r²SCAN run on tetragonal strontium rhodium platinum nitride Sr2RhPtN in P4/mmm finished: principal component of the electric field gradient at the strontium site = -7.34 ×10²¹ V/m², η_Q(Sr) = 0.11, magnitude of the Sr quadrupole coupling constant = 54.1 MHz, highest nuclear quadrupole resonance frequency of strontium = 9.01 MHz, principal component of the electric field gradient at the rhodium site = -16.3 ×10²¹ V/m², η_Q(Rh) = 0.00
r²SCAN run on tetragonal Co-Rh-Ga compound CoRhGa2 in P4/mmm finished: principal component of the electric field gradient at the gallium site = 0.69 ×10²¹ V/m², η_Q(Ga) = 0.85, magnitude of the Ga quadrupole coupling constant = 2.85 MHz, highest nuclear quadrupole resonance frequency of gallium = 1.59 MHz
r²SCAN+rVV10 run on orthorhombic cesium potassium platinum selenide CsKPtSe2 in Imm2 finished: principal component of the electric field gradient at the cesium site = 7.99 ×10²¹ V/m², η_Q(Cs) = 0.51, magnitude of the Cs quadrupole coupling constant = 0.663 MHz, highest nuclear quadrupole resonance frequency of cesium = 0.138 MHz, principal component of the electric field gradient at the potassium site = -1.44 ×10²¹ V/m², η_Q(K) = 0.88
r²SCAN run on tetragonal Ba-Mg-In-Ga compound BaMgIn2Ga in I-4m2 finished: principal component of the electric field gradient at the barium site = 4.58 ×10²¹ V/m², η_Q(Ba) = 0.00, magnitude of the Ba quadrupole coupling constant = 26.1 MHz, highest nuclear quadrupole resonance frequency of barium = 13.1 MHz, principal component of the electric field gradient at the magnesium site = -1.41 ×10²¹ V/m², η_Q(Mg) = 0.00
r²SCAN run on monoclinic platinum gallium boride Pt3GaB in P21/m finished: principal component of the electric field gradient at the gallium site = 8.85 ×10²¹ V/m², η_Q(Ga) = 0.79, magnitude of the Ga quadrupole coupling constant = 36.6 MHz, highest nuclear quadrupole resonance frequency of gallium = 20.1 MHz, principal component of the electric field gradient at the boron site = 0.74 ×10²¹ V/m², η_Q(B) = 0.41
r²SCAN run on monoclinic sodium uranium vanadium oxide NaUVO6 in P21/c finished: principal component of the electric field gradient at the vanadium site = 1.23 ×10²¹ V/m², η_Q(V) = 0.52, magnitude of the V quadrupole coupling constant = 1.54 MHz, highest nuclear quadrupole resonance frequency of vanadium = 0.321 MHz
r²SCAN+U run on monoclinic calcium actinium titanium oxide Ca3AcTi4O12 in Pm finished: principal component of the electric field gradient at the actinium site = 13.3 ×10²¹ V/m², η_Q(Ac) = 0.41
r²SCAN run on orthorhombic strontium nickel germanide Sr2Ni3Ge5 in Ibam finished: principal component of the electric field gradient at the strontium site = 1.64 ×10²¹ V/m², η_Q(Sr) = 0.32, magnitude of the Sr quadrupole coupling constant = 12.1 MHz, highest nuclear quadrupole resonance frequency of strontium = 2.00 MHz